Computed values

Calculations on the IrCl(CO)$_{3}$/AlH$_{3}$(N(CH$_{3}$)$_{3}$) thermal ALD process for Ir on Ir(111) (doses: 10 Pa for 2 s then 100 Pa for 10 s, with 5 s purges) with a mean-field microkinetic model on RPBE//rev-vdW-DF2 (worse than guessing on published processes) (remark: this model missed its lab check; the model has no sink for the precursor's carbon, so any that stays limits growth; no growth of Ir, with solid IrAl favoured; that may be false, as this functional puts deposition too far uphill) yield a net Ir GPC at 100 °C of 0.00 atoms/nm².